Simulation summary

Calculations on WNi6Pt5 [Immm, No. 71] with r2SCAN meta-GGA yield a calculated band gap with SOC of 0.00 eV.

Calculations on Tl4HfTe4 [R-3, No. 148] with HSE06 hybrid DFT yield a calculated band gap with SOC of 0.62 eV.

Calculations on Mg6PdAu5 [Immm, No. 71] with r2SCAN meta-GGA yield a calculated band gap with SOC of 0.00 eV.

With r2SCAN meta-GGA, we obtain for HfTiP2 [P-3m1] a calculated band gap with SOC of 0.00 eV.

Calculations on SrPtZn2Al [Imm2, No. 44] with r2SCAN meta-GGA yield a calculated band gap with SOC of 0.00 eV.

With r2SCAN+rVV10, we obtain for Eu2SnBr6 [R-3m] a calculated band gap with SOC of 0.00 eV.

Calculations on NiCuAu [Cmcm, No. 63] with r2SCAN meta-GGA yield a calculated band gap with SOC of 0.00 eV.

Calculations on Sr3Au2Zn2Sb4 [P-3m1, No. 164] with r2SCAN+rVV10 yield a calculated band gap with SOC of 0.00 eV.